First-principles data

* CaCu2O4 [I41/a], Cu vacancy: r2SCAN with HSE06 band edges (remark: further charges may be stable) zero-phonon line (ZPL) for electron capture at q = +2 1.53 eV, E_rel (e⁻ capture at q = +2) 0.20 eV, average phonon energy ⟨ħω⟩ for electron trapping at a defect of charge +2 50 meV, lower bound on the Huang–Rhys factor S for electron capture in charge state +2 4.1, classical electron capture barrier ΔE_b (initial charge +2) 2.16 eV, PL peak position for radiative electron capture by the +2 charge state 1.32 eV